Computed values

| crystal | system | method | remark | Hf 4f7/2 binding energy shift relative to the substrate peak [eV] |
|---|---|---|---|---|
| HfO2(001) (monoclinic, aminated, 3.8 bridging NH2 + 3.8 bridging OH per nm²) | surface Hf atom (bonded to 6 O; 1.7 Å below the adsorbate-free surface's top heavy atom) beside reacted Sn(NMe2)4 (turned into C8H25N4Sn (with H from the slab, on Hf and N)), at a coverage of 0.95/nm² | PBEsol ΔSCF on r2SCAN+rVV10 geometries | its lab check passed, but had no case like this; the surface is metastable, as it has a lower form; other products may be lower; less sure for a transition metal in a compound | -0.43 |